DFT results

Calculations on the oxidative attack of Br2 on the In–P bond of the InCl2(H2O)–PH2 cluster model of InP in water (3 further explicit waters, etchant at 1 mol/L, multistep oxidation) with B3LYP-D4/C-PCM (remark: this method missed its lab check; rough, as its top isn't a saddle; the metal has fewer neighbors than in many solids, so may react far more easily than its film; the metal may hold too few waters; ωB97M-V's barriers on metals are below measured ones) yield a Gibbs energy rise at 25 °C (between the two points that set ωB97M-V's barrier) of 25.5 kJ/mol.
With LAK on r2SCAN geometries, we obtain for an O atom (bonded to 1 In, 1 Ga and 1 Zn; 3.34 Å from the defect) at interstitial H (charge +1; as a hydroxyl; nearest metals In at 2.4 Å, In at 2.6 Å, Zn at 2.8 Å, Zn at 2.8 Å and Ga at 2.8 Å) in amorphous InGaZnO4 quenched at 270 K/ps (remark: such values missed their lab check; a learned potential made the glass) a quadrupole coupling C_Q of ¹⁷O of 5.13 MHz.
With r2SCAN+rVV10, we obtain for a metal-ferroelectric-metal stack of (001)-oriented Pca2_1 Hf0.5Zr0.5O2 and Rh(001) electrodes at zero bias (8 cation planes thick, ordered alloy, fcc Rh strained to fit the film, abrupt single-domain model, polarization counted from cubic fluorite, at the interface that the polarization points away from) (remark: not checked against measurements; the electrode is strained by up to 6.2%; an electrode reconstructed) an areal density of contacts from the film's O to the electrode's Rh of 15.1 per nm², a shortest length of contacts from the film's O to the electrode's Rh of 2.09 Å, a mean length of contacts from the film's O to the electrode's Rh of 2.11 Å, an areal density of contacts from the film's Zr to the electrode's Rh of 11.4 per nm², a shortest length of contacts from the film's Zr to the electrode's Rh of 2.93 Å and a mean length of contacts from the film's Zr to the electrode's Rh of 3.41 Å.
With a mean-field microkinetic model on rev-vdW-DF2 (worse than guessing on published processes), we obtain for thermal ALD of Rh on Rh(111) from Rh(hfac)(CO)2, then HCOOH (doses: 10 Pa for 2 s then 100 Pa for 10 s, with 5 s purges, hfac: hexafluoroacetylacetonate) (remark: this model missed its lab check; the model has no sink for the precursor's carbon, so any that stays limits growth; self-limited growth) a net Rh growth per cycle (400 °C) of 3.1 atoms/nm².
Calculations on sulfur at the oxygen position (SO) in lead zirconate titanate 50/50 [R3m, no. 160] (on the 9b site with 1 Ti + 1 Zr neighbours at a mean 2.05 Å) with r²SCAN yield a Bader charge of the S atom (defect charge +6) of 1.86 e and a Bader charge of the S atom (defect charge 0) of -1.11 e.
Calculations on the reaction O-H* + Hf(NO3)4 → O-Hf(NO3)3* + HNO3 on amorphous Al2O3 with 7.2×10¹⁴ OH/cm² (1.11 nm² cell, gas at 10 Pa) with transition-state theory on optB88-vdW//r2SCAN+rVV10 (remark: not checked against measurements; one patch of a glass that a learned potential made; other bonds change too; the slab has a lower form) yield a Arrhenius activation energy of desorption of the gaseous product (250 °C) of 0.57 eV and a log10 of the rate constant of desorption of the gaseous product in s⁻¹ (250 °C) of 11.1.
With r2SCAN+rVV10, we obtain for a free-standing (001) film of 6 cation layers cut from tetragonal (P42/nmc) HfO2 (indexed on a 3.6 × 3.6 × 5.2 Å cell, with 1 × (O replaced by 2 Cl) on each face per 25 Å² cell) (remark: not checked against measurements; the film left that phase as it relaxed, and what it became depends on the search) a mean bond length of O bound to 3 cations (at the face with the higher vacuum level) of 2.07 Å, a mean Bader charge of O bound to 3 cations (at the face with the higher vacuum level) of -1.30 e, a mean bond length of O bound to 4 cations (at the face with the higher vacuum level) of 2.23 Å and a mean Bader charge of O bound to 4 cations (at the face with the higher vacuum level) of -1.37 e.
Calculations on the reaction Al(CH3)3Cl* → Al(CH3)2Cl* + CH3* on Al-terminated γ-TiAl(110) with rev-vdW-DF2 (remark: this method missed its lab check) yield an activation barrier from the adsorbed reactant of 0.29 eV.